a-InGaZnO (In:Ga:Zn = 3:1:2), O atom (bonded to 2 In and 2 Zn; 3.16 Å from the defect) at an O vacancy (charge 0; the missing O was bonded to 3 In and 1 Zn; nearest metals Zn at 1.5 Å, In at 2.0 Å, In at 2.4 Å, In at 2.7 Å and In at 3.4 Å) / HSE06 on r²SCAN geometries (remark: such values missed their lab check; a learned potential made the glass; includes a lasting rearrangement of the glass) / quadrupole coupling C_Q of ¹⁷O 1.14 MHz
amorphous InGaZnO4, O atom (bonded to 2 In, 1 Ga and 1 Zn; 2.92 Å from the defect) at interstitial H (charge -1; as a hydroxyl; nearest metals Zn at 2.4 Å, Zn at 2.5 Å, In at 2.6 Å, Zn at 3.0 Å and Ga at 3.4 Å) / r²SCAN (remark: such values missed their lab check; a learned potential made the glass; metals trap two of the electrons, and in HSE06 such forms are almost never as stable as charge +1; the sign means little, as η is near 1) / quadrupole coupling C_Q of ¹⁷O 2.76 MHz / field-gradient asymmetry η 0.96